Computed values

In6SbAs5 (P3m1), -1% axial strain in the [0001] direction by PBE+D3(BJ) => energy difference ΔE with respect to the unstrained lattice 0.749 meV per atom, uniaxial stress (tension positive) -0.800 GPa
FePdNi2 (R3m), -2% uniaxial strain along [0001] by MACE-MPA-0 (machine-learned potential) => energy difference ΔE with respect to the unstrained lattice 4.709 meV per atom, uniaxial stress (tension positive) -5.967 GPa
Sn2Cu3Ni3 (Pm), -2% axial strain in the [100] direction by MACE-MPA-0 (machine-learned potential) => energy difference ΔE with respect to the unstrained lattice 1.719 meV per atom, uniaxial stress (tension positive) -1.997 GPa
Ti3GeO8 (Cm), (100) biaxial strain, ε = -1.5% by rigid-ion Morse (force field) => energy difference ΔE with respect to the unstrained lattice 5.124 meV per atom, average of the two in-plane principal stresses (tension taken as positive) -4.944 GPa
Al5Cu6 (C2/c), (001) biaxial strain, ε = +1% by PET-OMAD-S (machine-learned potential) => energy difference ΔE with respect to the unstrained lattice 1.026 meV per atom, average of the two in-plane principal stresses (tension taken as positive) 1.163 GPa
ordered SnGe1.5Si0.5N4 (Cm), (001) biaxial strain, ε = +1% by PET-OMAD-S (machine-learned potential) => energy difference ΔE with respect to the unstrained lattice 3.233 meV per atom, average of the two in-plane principal stresses (tension taken as positive) 4.615 GPa
TiSn3S8 (R-3m), +3% uniaxial strain along [11-20], other dimensions held by GGA-PBEsol => energy difference ΔE with respect to the unstrained lattice 3.751 meV per atom, uniaxial stress (tension positive) 2.057 GPa
ordered Sc0.5In0.5N (P4/mmm), +2.4% axial strain in the [110] direction by GGA-PBE => energy difference ΔE with respect to the unstrained lattice 4.549 meV per atom, uniaxial stress (tension positive) 4.995 GPa
ordered AlAs0.5Sb0.5 (R3m), shear strain of +2.25% between the [1-100] and [0001] directions by GGA-PBE => energy difference ΔE with respect to the unstrained lattice 1.224 meV per atom, stress in shear 0.646 GPa
WGeSi (I4mm), (100) biaxial strain, ε = +0.75% by PET-MAD-S 1.6 (machine-learned potential) => energy difference ΔE with respect to the unstrained lattice 1.929 meV per atom, average of the two in-plane principal stresses (tension taken as positive) 2.951 GPa
CaSr2F6 (Immm), (001) biaxial strain, ε = +3.6% by GGA-PBEsol => energy difference ΔE with respect to the unstrained lattice 14.77 meV per atom, average of the two in-plane principal stresses (tension taken as positive) 4.182 GPa
Sr3CaSe4 (Cmmm), -2.4% biaxial strain in the (001) plane, other dimensions held by GGA-PBE => energy difference ΔE with respect to the unstrained lattice 12.84 meV per atom, average of the two in-plane principal stresses (tension taken as positive) -2.795 GPa